DFT results

GGA-PBE predicts that TmCo2Ge3 (#57) has an a-axis lattice constant of 12.11 Å, a lattice constant b of 5.659 Å and a lattice constant c of 5.530 Å.

GGA-PBEsol gives orthorhombic LiInS$_{2}$ a lowest zone-center optical phonon frequency (negative if imaginary) of 53.26 1/cm, an average high-frequency dielectric constant of 5.091 and a long-wavelength refractive index n$_{∞}$ averaged over polarisation directions of 2.256. In the lab, it shows a refractive index of 2.1841 (single crystal, at 650 nm, least principal value, as-grown).